Hf4CN3 (C2/m), V_N^{×} (site 1 of 4), 48-atom host supercell by PBEsol => density of states within about 0.4 eV of the Fermi level 0.272 states/eV per atom
Nb2WAlC2 (P63mc), Al_W^{×}, 48-atom host supercell by PBEsol => density of states within about 0.4 eV of the Fermi level 0.356 states/eV per atom
WMo8 (I4/mmm), V_Mo^{×} (next to 6 Mo and 2 W), 27-atom host supercell by PBEsol (remark: doubtful) => density of states within about 0.4 eV of the Fermi level 0.680 states/eV per atom
PdNiGe2 (P21/m), Ga substituting for Ge (8-fold site), 6.25% Ga by HSE06 => density of states within about 0.4 eV of the Fermi level 0.239 states/eV per atom
La3ScZn4 (P4/mmm), V_Zn^{×} (5-fold site), 32-atom host supercell by optB88-vdW => density of states within about 0.4 eV of the Fermi level 0.987 states/eV per atom
Y2Pd2Al (P4/mbm), H_i^{×}, 30-atom host supercell by r2SCAN+SOC => density of states within about 0.4 eV of the Fermi level 0.565 states/eV per atom
Sr4Au5Ge3 (Cm), In substituting for Au (site 4 of 5), 1 in 15 by SOGGA => density of states within about 0.4 eV of the Fermi level 0.367 states/eV per atom
Hf6VCN6 (I4/mmm) by rVV10+U => density of states within about 0.4 eV of the Fermi level 0.368 states/eV per atom
In3GaSb2Bi2 (C2) by PBEsol => density of states within about 0.4 eV of the Fermi level 0.076 states/eV per atom, energy of mixing from In2SbBi and Ga2SbBi in the I-42d structure 4.278 meV/atom
U2N2Te (I4/mmm), O substituting for N, 1 in 10 by LDA => density of states within about 0.4 eV of the Fermi level 1.849 states/eV per atom, spin polarisation near the Fermi level 81.63 %, net spin moment of the cell 20.87 μB, largest spin moment on one atom 1.558 μB
Zr3Ti3GaSb2 (P-62m), Ti_Sb^{×}, 27-atom host supercell by PBEsol => density of states within about 0.4 eV of the Fermi level 0.840 states/eV per atom
K2NiBr5 (P4/mmm), Cl substituting for Br (5-fold site), 1 in 20 by r2SCAN+rVV10 (remark: doubtful: the cells may differ in a second way, such as a distortion that only some of them made, so their differences needn't come from the stated change) => density of states within about 0.4 eV of the Fermi level 0.289 states/eV per atom, spin polarisation near the Fermi level 37.77 %, net spin moment of the cell 3.445 μB, largest spin moment on one atom 1.270 μB
SrCoGa5 (P4/mmm), Al_Ga (12-fold site), 1 of 20 replaced by HSE06 => density of states within about 0.4 eV of the Fermi level 0.317 states/eV per atom
TiCrIr6 (P-6m2), Cr_Ir^{×} (site 1 of 2), 24-atom host supercell by r²SCAN (remark: doubtful: the cells may be in different spin or electronic states, so their differences needn't come from the stated change) => density of states within about 0.4 eV of the Fermi level 0.647 states/eV per atom, net spin moment of the cell 4.71 μB
CaMg11Pd (P-1), Pd_Mg^{×} (next to 2 Ca, 9 Mg and 1 Pd), 26-atom host supercell by optB88-vdW => density of states within about 0.4 eV of the Fermi level 0.480 states/eV per atom
Pd2Au3In (Fddd), Ga_In, 25% Ga-doped by MGGAC => density of states within about 0.4 eV of the Fermi level 0.324 states/eV per atom
Sr3Ga2Al2 (C2/m) by HISS => density of states within about 0.4 eV of the Fermi level 0.400 states/eV per atom
Ti4AgCu3Al4 (Amm2) by MGGAC => density of states within about 0.4 eV of the Fermi level 0.528 states/eV per atom, spin polarisation near the Fermi level -3.79 %, largest spin moment on one atom 1.082 μB
ScHfPd6 (P63/mmc), Sc_Pd^{×} (site 2 of 2), 32-atom host supercell by r2SCAN+SOC => density of states within about 0.4 eV of the Fermi level 0.302 states/eV per atom
Mg4Au2Sn (R-3m), Pb_Sn, 1 of 4 replaced by HSE06 => density of states within about 0.4 eV of the Fermi level 0.294 states/eV per atom
Ba2Mg3Ag (R-3m) by HISS => density of states within about 0.4 eV of the Fermi level 0.747 states/eV per atom
IrBi3O7 (Cmcm) by LDA => density of states within about 0.4 eV of the Fermi level 0.348 states/eV per atom
Ti5CuAl4 (P4/mmm), Cu_Ti^{×} (site 2 of 3), 40-atom host supercell by r²SCAN => density of states within about 0.4 eV of the Fermi level 0.799 states/eV per atom
FeIr4Co3 (C2/m), Ru_Ir, 1 of 16 replaced by optPBE-vdW => density of states within about 0.4 eV of the Fermi level 1.401 states/eV per atom, spin polarisation near the Fermi level -2.52 %, net spin moment of the cell 17.7 μB, largest spin moment on one atom 2.401 μB
Sc3AgIn2 (P-3m1), Zn_Ag, 1 of 6 replaced by r²SCAN => density of states within about 0.4 eV of the Fermi level 0.730 states/eV per atom
Hf5TaC2 (P3m1), neutral H interstitial, 32-atom cell by r²SCAN => density of states within about 0.4 eV of the Fermi level 0.679 states/eV per atom
Ni5Al3 (Cmmm), Cu substituting for Al (next to 4 Al and 8 Ni), 1 in 12 by PBEsol => density of states within about 0.4 eV of the Fermi level 0.402 states/eV per atom
Ti2Ru3RhAl2 (Pmm2), V_Rh^{×}, 32-atom host supercell by r2SCAN-L => density of states within about 0.4 eV of the Fermi level 0.364 states/eV per atom
Sr3Mg3In8 (Immm) by mBEEF => density of states within about 0.4 eV of the Fermi level 0.343 states/eV per atom
Ba3Nb4O12 (Im-3m), K substituting for Ba, 1 in 6 by PBEsol => density of states within about 0.4 eV of the Fermi level 0.155 states/eV per atom
NiAs-type titanium monoselenide (P63/mmc), Ru_Ti, 1 of 18 replaced by HSE06 => density of states within about 0.4 eV of the Fermi level 0.483 states/eV per atom
MoSi2-type Au2Al (I4/mmm), Pd substituting for Al, 1 in 9 by HSE06 => density of states within about 0.4 eV of the Fermi level 0.221 states/eV per atom